formula & space group & system & theory & remark & result \\
\hline
Ru$_{2}$CaP$_{2}$ & I4/mmm & electron transport & HSE06 + spin-orbit coupling & - & Seebeck coefficient (1e+18 cm⁻³ doping, 900 K) -2 uV/K; Seebeck coefficient (1e+19 cm⁻³ doping, 900 K) -2 uV/K; Seebeck coefficient (1e+20 cm⁻³ doping, 900 K) -2 uV/K; Seebeck coefficient (1e+21 cm⁻³ doping, 900 K) -2 uV/K \\
C$_{8}$H$_{10}$K$_{4}$O$_{13}$ & C2 & electron transport & r2SCAN + spin-orbit coupling & The electrons are so heavy that they may hop rather than move in bands, which the calculation assumes & Seebeck coefficient (1e+18 cm⁻³ doping, 900 K) -779 uV/K; Seebeck coefficient (1e+19 cm⁻³ doping, 900 K) -581 uV/K; Seebeck coefficient (1e+20 cm⁻³ doping, 900 K) -382 uV/K; Seebeck coefficient (1e+21 cm⁻³ doping, 900 K) -180 uV/K \\
ZnHgSe$_{2}$ & Cm & electron transport & r2SCAN + spin-orbit coupling & The undoped crystal's own electrons and holes change the coefficient by 10 μV/K or more up to 10¹⁸ per cm³ at 900 K, and the second set's often at heavier doping and lower temperature too. Those values hang on the gap, and on giving electrons and holes the same relaxation time. r2SCAN usually makes a gap too narrow. HSE06 gives these bands a gap of 0.84 eV & Seebeck coefficient (1e+18 cm⁻³ doping, 900 K) -175 uV/K; Seebeck coefficient (1e+19 cm⁻³ doping, 900 K) -129 uV/K \\
Ge$_{5}$Te$_{4}$Se & I4/mmm & p-type conduction & HSE06 + spin-orbit coupling & - & Seebeck coefficient (1e+18 cm⁻³ doping, 900 K) 132 uV/K; Seebeck coefficient (1e+19 cm⁻³ doping, 900 K) 199 uV/K; Seebeck coefficient (1e+20 cm⁻³ doping, 900 K) 218 uV/K; Seebeck coefficient (1e+21 cm⁻³ doping, 900 K) 89 uV/K \\
BaZn$_{3}$V$_{2}$O$_{10}$H$_{2}$ & R$\bar{3}$m & p-type conduction & HSE06 + spin-orbit coupling & - & Seebeck coefficient (1e+18 cm⁻³ doping, 900 K) 806 uV/K; Seebeck coefficient (1e+19 cm⁻³ doping, 900 K) 608 uV/K; Seebeck coefficient (1e+20 cm⁻³ doping, 900 K) 410 uV/K; Seebeck coefficient (1e+21 cm⁻³ doping, 900 K) 214 uV/K \\
SnAlSe & R$\bar{3}$m & p-type conduction & HSE06 + spin-orbit coupling & - & Seebeck coefficient (1e+18 cm⁻³ doping, 900 K) -30 uV/K; Seebeck coefficient (1e+19 cm⁻³ doping, 900 K) -30 uV/K; Seebeck coefficient (1e+20 cm⁻³ doping, 900 K) -21 uV/K; Seebeck coefficient (1e+21 cm⁻³ doping, 900 K) 26 uV/K \\
RbPO$_{2}$F$_{2}$ & Pnma & p-type conduction & HSE06 + spin-orbit coupling & The holes are so heavy that they may hop rather than move in bands, which the calculation assumes & Seebeck coefficient (1e+18 cm⁻³ doping, 900 K) 829 uV/K; Seebeck coefficient (1e+19 cm⁻³ doping, 900 K) 630 uV/K; Seebeck coefficient (1e+20 cm⁻³ doping, 900 K) 432 uV/K; Seebeck coefficient (1e+21 cm⁻³ doping, 900 K) 230 uV/K \\
NdLiGe & P$\bar{6}$2m & p-type conduction & r2SCAN + spin-orbit coupling & The undoped crystal's own electrons and holes change the coefficient by 10 μV/K or more up to 10²⁰ per cm³ at 300 K, up to 10²⁰ at 600 K and up to 10²¹ at 900 K, and the second set's often at heavier doping and lower temperature too. Those values, of which some even have their sign reversed, hang on the overlap, and on giving electrons and holes the same relaxation time. r2SCAN can close a real gap. In the DFT code and without spin-orbit coupling, HSE06 gives these bands no gap & Seebeck coefficient (1e+18 cm⁻³ doping, 900 K) -30 uV/K; Seebeck coefficient (1e+19 cm⁻³ doping, 900 K) -26 uV/K; Seebeck coefficient (1e+20 cm⁻³ doping, 900 K) 15 uV/K; Seebeck coefficient (1e+21 cm⁻³ doping, 900 K) 122 uV/K \\